Calculated properties

formula, space group, system, theory, remark, result
(111)-oriented Cs₂PoI₆ surface, Fm3̄m, 20.3 Å film, HSE06, -, calculated band gap 2.57 eV
AlPd₃Sc₂, P3̄m1, "neutral antisite Sc on the Pd sublattice (next to 3 Al, 6 Pd and 5 Sc), 48-atom cell, from the pure elements", MACE-MPA-0 (machine-learned potential), -, E_form 1.84 eV
Fe₈Sc₃Mg, R3m, -, r2SCAN, -, average DOS within approximately ±0.4 eV of the Fermi level 0.759 states/eV per atom; spin polarisation in the vicinity of the Fermi level -29.28 %; maximum spin magnetic moment on a single atom 2.279 μB
HfNbV2C4, R3m, -, r2SCAN, -, cell length a 3.099 Å; unit cell dimension c 59.95 Å
AlAg₆, -, "(101) thin film, about 9 Å thick ({771} on the underlying cubic axes)", HISS, doubtful, average DOS within approximately ±0.2 eV of the Fermi level 0.252 states/eV per atom
Ga2Te5, I4/m, -, r2SCAN, -, volume 32.7 A^3/atom
Ga2GeTe, I-42d, "(110) surface, 16.8 Å film", HISS, -, calculated band gap 1.32 eV
Pt₃RuCa₂Si₄, P4̄m2, "neutral antisite Pt on the Si sublattice (site 2 of 3), 30-atom cell, from the pure elements", PET-OMAD-S (machine-learned potential), -, E_form 0.98 eV
(110)-oriented Cu₂PtCo₂ surface, Immm, 6.3 Å film, r2SCAN, -, electron work function 5.05 eV
Bi₂RuNaO₆, R3, "neutral Bi vacancy (site 1 of 2), 30-atom cell", r2SCAN, -, average outward displacement of the defect's nearest neighbors 0.156 Å; displacement d_max of the most displaced host atom 0.351 Å
Sc₈P₄SeS₃, Fmm2, -, HSE06, -, volume 18.4 A^3/atom
La4SnSbSe2, P2/m, "neutral Sb-on-Se antisite (site 2 of 2), 32-atom cell", optPBE-vdW, -, average DOS within approximately ±0.4 eV of the Fermi level 0.362 states/eV per atom
Ge6SiC, R3m, "(11-20) surface, 9.5 Å film", rev-vdW-DF2, -, average DOS within approximately ±0.2 eV of the Fermi level 0.197 states/eV per atom
RuIrCo3, Imm2, "(010) surface, 5.3 Å film", r2SCAN, -, average DOS within approximately ±0.2 eV of the Fermi level 1.036 states/eV per atom; spin polarisation in the vicinity of the Fermi level -14.37 %; maximum spin magnetic moment on a single atom 2.063 μB
r-Al₂Ti, -, "vanadium atom occupying a Ti lattice site, 1 in 8", HSE06, -, average DOS within approximately ±0.4 eV of the Fermi level 0.360 states/eV per atom
Al₅Co₂, P6₃/mmc, "Mn atom occupying a Co lattice site (6-fold site), 1 in 8", AM05, doubtful: it includes the strain energy of another functional's geometry, substitution energy E_sub 1.72 eV
Sc6AlN7, R-3, "neutral N interstitial, 28-atom cell", r²SCAN+D3(BJ)-ATM, -, calculated largest energy gap near the Fermi level 0.249 eV; calculated ε(lowest unoccupied) − ε(highest occupied) 0.000 eV
(100)-oriented AlPt₂Mg surface, I4/mmm, 6.1 Å film, PBEsol, -, average DOS within approximately ±0.2 eV of the Fermi level 0.444 states/eV per atom
(112̄0)-oriented ZnLaAsN surface, P6₃mc, 10.0 Å film, GAM, -, calculated band gap 0.00 eV
Al₈Rh₂Fe, Immm, -, MACE-MPA-0 (machine-learned potential), not the ground state, arithmetic mean of the Voigt and Reuss shear moduli 57.93 GPa; aggregate Young's modulus Y (VRH) 151.7 GPa; ν (Hill average) 0.309; longitudinal sound speed in the polycrystalline material 6.503 km/s; transverse sound velocity v_t of the polycrystalline aggregate 3.417 km/s; Θ_D (elastic) 466.2 K
Sr2CaAg2Al7, C2/m, "neutral Sr vacancy, 36-atom cell, from the pure elements", r²SCAN+D4, doubtful: it includes the strain energy of another functional's geometry, E_form 2.21 eV
BaAs2Te2Se6, P-1, -, HSE06, -, enthalpy of formation -0.41 eV/atom
Ga₂Ni₂YMg, P3̄m1, -, PBEsol+DMFT, -, largest screened d-shell local moment in the paramagnetic phase 0.043 μB; largest unscreened (instantaneous) d-shell local moment 0.969 μB; mass enhancement factor 1.151
VNbO₅, Pnma, "P atom occupying an O lattice site (site 4 of 4), 1 in 20", PBEsol, -, substitution energy E_sub 5.58 eV
nickel metasilicate (NiSiO₃), C2/c, "neutral Ni vacancy (4-fold site), 40-atom cell, from the pure elements", SOGGA11, doubtful: it includes the strain energy of another functional's geometry, E_form 1.21 eV
AlCoNbLi, F4̄3m, -, HSE06, -, calculated band gap 0.95 eV
Pb5Se4Te, I4/mmm, -, r2SCAN, -, enthalpy of formation -0.63 eV/atom
linzhiite (iron disilicide), -, "Ta atom occupying a Fe lattice site, 1 in 8", PBEsol, -, average DOS within approximately ±0.4 eV of the Fermi level 0.489 states/eV per atom
V₂TiC₂, Immm, -, PBEsol+DMFT, -, calculated band gap 0.00 eV
SnCdAsSb, R3m, "Li atom occupying a Cd lattice site, 1 in 7", LDA, doubtful: it includes the strain energy of another functional's geometry, substitution energy E_sub -0.35 eV
Sn₃Co₂RuSc₃, P6̄2m, -, PET-OMat-S (machine-learned potential), -, enthalpy of formation -0.49 eV/atom
(100)-oriented ThAsS surface, P4/nmm, 4.0 Å film, HSE06, -, average DOS within approximately ±0.2 eV of the Fermi level 0.426 states/eV per atom